formula	space group	system	theory	remark	result
amorphous InGaZnO4	-	O atom (bonded to 2 In and 1 Zn; to 2 In and 2 Zn without the defect; 2.53 Å from the defect) at interstitial H (charge -1; as H on metal; nearest metals Ga at 1.6 Å, Zn at 1.7 Å, In at 2.9 Å, Zn at 3.0 Å and Zn at 3.5 Å)	r2SCAN	not checked against measurements; a learned potential made the glass; usually not the lowest form at this charge; includes a lasting rearrangement of the glass; without the cell's charged background, about 0.2 eV higher per unit of positive charge; with the core hole its sign may differ	initial-state O 1s binding-energy shift (relative to its element's mean in the defect-free film) -0.43 eV; initial-state O 1s binding-energy shift (relative to the same atom without the defect) -0.09 eV
CH3N* on Si-terminated C54-TiSi2(111)	-	-	RPBE//rev-vdW-DF2	the same calculation in rev-vdW-DF2 missed its lab check	formation energy (against CH4(g), NH3(g) and H2(g)) 1.10 eV
Zn in place of one Pd atom in the top plane of the Pd(100) surface	-	-	BEEF-vdW on rescaled rev-vdW-DF2 geometries	the same calculation in rev-vdW-DF2 missed its lab check on pure metals	substitution energy (Zn taken from solid Zn, Pd returned to solid Pd) -1.37 eV; segregation energy (from the like site 3.9 Å deep, negative if this site is favored) 0.13 eV
4H-SiC	P63mc	Ir on Si's site, on the hexagonal site of Si, net spin 0 μB at charge +1 and 1 μB at charge 0	HISS + one-dimensional multiphonon theory with HSE06 coupling	from an extrapolated curve; other routes probably dominate; such values missed their lab check badly, and real capture can be far faster	direct multiphonon capture cross-section at 300 K (electron capture at charge +1) 2.9e-20 cm²
rhombohedral YOF	-	silicon interstitial defect, in the growth that favours it most, with chemical potentials relative to the elements of 0 eV for Si	r2SCAN with HSE06 band edges	a lower state may be missing; not checked against measurements	formation energy with Fermi level at valence band top (charge +2) -2.49 eV; formation energy with Fermi level at valence band top (charge +1) 2.29 eV; formation energy with Fermi level at valence band top (charge 0) 7.06 eV; formation energy with Fermi level at valence band top (charge -1) 12.29 eV; formation energy with Fermi level at valence band top (charge -2) 17.04 eV
Ir(111) surface with a 1/4 ML (2×2) oxygen overlayer in fcc hollow sites	-	surface Ir atom (bonded to 9 Ir, and to O of the adsorbate; 1.2 Å below the adsorbate-free surface's top heavy atom) beside intact adsorbed AlMe2(OiPr), coverage 0.98 per nm²	r2SCAN ΔSCF on r2SCAN+rVV10 geometries	its lab check passed, but had no case like this; at best metastable, as a reacted form is lower	core-level Ir 4f7/2 binding energy (from the Fermi level, calibrated to one measured line) 60.54 eV; core-level Ir 4f7/2 binding-energy shift (relative to the substrate's own line) -0.27 eV; initial-state part of the Ir 4f7/2 shift (relative to the substrate's own line) -0.31 eV; final-state (screening) part of the Ir 4f7/2 shift (relative to the substrate's own line) 0.04 eV
SiCl2F2(a) → SiClF2(a) + Cl(a) on CoSi(100)-Co/Si	-	-	r2SCAN+rVV10//rev-vdW-DF2	the same calculation in rev-vdW-DF2 missed its lab check; an adsorbed state has a lower form, perhaps behind a barrier; DFT didn't follow the whole path; the slab's lower magnetic state isn't used	activation barrier from the adsorbed reactant 0.31 eV
bare NiSi(010), in the setting Pnma, whose b is the shortest axis	-	Cl atom (bonded to Sn, and to Si of the surface; one of 2 alike) of intact adsorbed SnCl4, coverage 0.89 per nm²	PBEsol ΔSCF on r2SCAN+rVV10 geometries	its lab check passed, but had no case like this; the thin slab distorts; the surface is metastable, as it has a lower form; partly dissociated, with a bond stretched by over 18%; at best metastable, as a reacted form is lower	core-level Cl 2p3/2 binding energy (from the Fermi level, calibrated to one measured line) 199.02 eV
(111)-oriented silicon with hydrogen surface termination outside the reaction site	-	gain peak (mostly the Si-H stretch of SiH bonded to three Si) in the infrared difference spectrum (after less before, reacting groups only, field normal to the surface, 20 cm-1 line width) of the step GeH4(g) → GeH3* + H* (at two neighbouring top atoms (bare Si and bare Si)), 1.2 nm² cell	r2SCAN+rVV10	not checked against measurements; this method's intensities are noisy on Si and Ge, and weak ones by twofold or more; the product may have lower forms	infrared intensity gained (per cell, as that of one line of the same height) 15 km/mol
the reaction AlCl2* + CoCl2* → AlCl3* + CoCl* on Al/Co-terminated CoAl(110)	-	-	harmonic transition-state theory on RPBE//rev-vdW-DF2	the program warned about an electronic state; only an estimate, as no saddle converged	log10 of the forward rate constant in s⁻¹ (200 °C, per site at unit coverages) 13.0; log10 of the forward rate constant in s⁻¹ (300 °C, per site at unit coverages) 12.9; log10 of the forward rate constant in s⁻¹ (400 °C, per site at unit coverages) 12.9; log10 of the backward rate constant in s⁻¹ (300 °C, per site at unit coverages) 7.8
gaseous Ga(NEt2)⁺	-	doublet, cation of: (diethylamido)gallium	ωB97X-D3(BJ)	-	Ga-N distance 2.181 Å
the gas-phase dissociative ionization e⁻ + BBrI2 → BBrI⁺ + I + 2 e⁻	-	-	CCSD(T)//ωB97X-D3(BJ)	not checked against measurements	thermochemical threshold energy at 0 K 10.23 eV
gaseous SiMeBr3⁻	-	doublet, anion of: tribromo(methyl)silane	ωB97X-D3(BJ)	-	Si-C distance 1.884 Å; shortest Si-Br distance (center to ligand) 2.293 Å; longest Si-Br distance (center to ligand) 2.456 Å; smallest Br-Si-Br angle 101 degrees; largest Br-Si-Br angle 152 degrees; smallest Br-Si-C angle 96 degrees
a-In-Ga-O (cation ratio In:Ga = 3:1)	-	Ga atom (neighbours O at 1.80, 1.85 and 1.88 Å; H at 1.58 Å; nearest metal In at 2.99 Å; 1.58 Å from the defect) at an O vacancy holding one H (charge -1; as H on metal; the missing O was bonded to 1 In and 2 Ga; nearest metals Ga at 1.8 Å, In at 2.0 Å, Ga at 2.7 Å, Ga at 3.0 Å and Ga at 3.5 Å)	HSE06 on r2SCAN geometries	such values missed their lab check; a learned potential made the glass; it may ionize in a larger cell; metals trap two of the electrons, and in HSE06 such forms are almost never as stable as charge +1	quadrupole coupling C_Q of ⁷¹Ga 15.0 MHz; field-gradient asymmetry η 0.64
SrF2(111)	-	reaction Sr* + 2 F* + H(Me2amd)(g) → Sr vacancy + SrF(Me2amd)(g) + HF(g) (Me2amd = N,N'-dimethylacetamidinate) at a top Sr atom (originally bonded to 7 F), 1.29 nm² cell	r2SCAN+rVV10	this method missed its lab check on which materials etch	overall reaction energy per atom removed 7.19 eV
pristine AlN(10-10)	-	surface Al atom (bonded to 3 N, and to Cl of the adsorbate; level with the adsorbate-free surface's top heavy atom; Al-N 1.78 to 1.90 Å, Al-adsorbate Cl 2.36 Å; one of 2 alike) beside intact adsorbed HfCl4, coverage 1.08 per nm²	r2SCAN ΔSCF on r2SCAN+rVV10 geometries	its lab check passed, but had no case like this; its calibration, in a metal, may not carry over	core-level Al 2p3/2 binding energy (from the vacuum level of the adsorbate-free surface, calibrated to one measured line) 78.09 eV